Calculated properties

[PBEsol ΔSCF on r2SCAN+rVV10 geometries] amorphous SiO2 with 4.1 OH per nm², Si atom (in Cl4HOSi2; bonded to O, Cl and Si, and to O of the surface) of the adsorbed product of the step O-Si(SiCl3)Cl2* + H2O → O-Si(SiCl3)Cl(OH)* + HCl (earlier: Si2Cl6 binds at O-H and loses Cl as HCl; SiCl3 = trichlorosilyl), coverage 0.69 per nm² (remark: not checked against measurements; one small patch, and a learned potential made the glass; the surface is metastable, as it has a lower form; the product may have lower forms): Si 2p3/2 BE shift (reference: Si attached to Si and 3 Cl in Si2Cl6 vapor) = -1.16 eV
[r2SCAN ΔSCF on r2SCAN+rVV10 geometries] bare α-Al2O3(0001), Si atom (in H5Si2; bonded to 2 H and Si, and to O of the surface) of reacted Si2H6 (split into H5Si2 (on O) and H (on Al)), coverage 0.73 per nm² (remark: not checked against measurements; other products may be lower): Si 2p3/2 BE shift (reference: Si attached to Si and 3 H in Si2H6 vapor) = 0.39 eV, initial-state contribution to the Si 2p3/2 core-level shift relative to Si bonded to 3 H and Si in gas-phase Si2H6 = 1.62 eV, final-state contribution to the Si 2p3/2 core-level shift relative to Si bonded to 3 H and Si in gas-phase Si2H6 = -1.23 eV
[r2SCAN ΔSCF on r2SCAN+rVV10 geometries] Ru(0001) (clean surface), Si atom (bonded to N and 3 C; one of 2 alike) of intact adsorbed SiMe3(NHSiMe3), coverage 0.99 per nm² (remark: not checked against measurements; at best metastable, as a reacted form is lower): core-level Si 2p3/2 binding-energy shift (relative to Si bonded to N and 3 C in gaseous SiMe3(NHSiMe3), after adding the adsorbate-free surface's work function) = -0.29 eV, initial-state part of the Si 2p3/2 shift (relative to Si bonded to N and 3 C in gaseous SiMe3(NHSiMe3), after adding the adsorbate-free surface's work function) = 1.31 eV, final-state (screening) part of the Si 2p3/2 shift (relative to Si bonded to N and 3 C in gaseous SiMe3(NHSiMe3), after adding the adsorbate-free surface's work function) = -1.60 eV
[PBEsol ΔSCF on r2SCAN+rVV10 geometries] clean Si(100)-p(2×2) with buckled dimers, Si atom (bonded to F and 3 C) of intact adsorbed SiMe3F, coverage 0.85 per nm² (remark: not checked against measurements; at best metastable, as a reacted form is lower; less sure, as electrons probably drifted into a level that the hole pulls down): core-level Si 2p3/2 binding-energy shift (relative to Si bonded to F and 3 C in gaseous SiMe3F) = 0.15 eV
[r2SCAN ΔSCF on r2SCAN+rVV10 geometries] amorphous HfO2 with 6.7 OH per nm², Si atom (in Cl5Si2; bonded to 3 Cl and Si) of reacted Si2Cl6 (split into Cl5Si2 (on O) and Cl (with no bond to the surface)), coverage 0.84 per nm² (remark: not checked against measurements; one small patch, and a learned potential made the glass; other products may be lower): Si 2p3/2 BE shift (reference: Si attached to Si and 3 Cl in Si2Cl6 vapor) = -1.74 eV, initial-state contribution to the Si 2p3/2 core-level shift relative to Si bonded to 3 Cl and Si in gas-phase Si2Cl6 = -0.80 eV, final-state contribution to the Si 2p3/2 core-level shift relative to Si bonded to 3 Cl and Si in gas-phase Si2Cl6 = -0.94 eV